First-principles data

When the reaction Se-Se + H2O → Se-OH + H-Se of one molecule with one Se-Se bond in As2Se3 (amorphous) (at one 2.31 Å bond picked as typical, with the attacked Se bonded to 1 Se and 1 As, and the leaving Se to 1 Se and 1 As at an angle of 103° to the bond, at the transition state) is calculated with r²SCAN+rVV10 (remark: a learned potential made the glass; other bonds change too), the Bader charge on the attacked Se atom is 0.21 e, the leaving Se Bader charge is -0.38 e, the Bader charge q of the O from the incoming molecule is -1.08 e and the AIM charge on the hydrogen atom being transferred is 0.29 e. We ran r²SCAN+rVV10 on the reaction Se-Se + HCl → Se-Cl + H-Se of one molecule with one Se-Se bond in GeSe2 (amorphous) (at one 2.44 Å bond picked as typical, with the attacked Se bonded to 1 Ge and 1 Se, and the leaving Se to 1 Ge and 1 Se at an angle of 93° to the bond, before the molecule comes) (remark: a learned potential made the glass) and found that its Bader charge on the attacked Se atom is -0.28 e and its leaving Se Bader charge is -0.21 e.